| compound | system | functional | remark | ΔZPE‡ [eV] | pre-exp. factor (300 °C) [s⁻¹] |
|---|---|---|---|---|---|
| N out-diffusion at the Si-terminated hex-MoSi$_{2}$(10$\bar{1}$1) surface | 7 N adatoms per cell (9.8 nm⁻²), the most weakly bound one resurfacing from its preferred site at most 2.15 Å deep to its preferred surface site while the rest remain adsorbed | rev-vdW-DF2 | not checked against measurements; the layer reconstructs the surface, and other reconstructions may be lower; a whole plane shifted sideways, so it may depend on the slab's size; the highest saddle may be that of a move along the surface; rough, as the saddle is mainly a motion of other atoms | -0.03 | 7.8e+12 |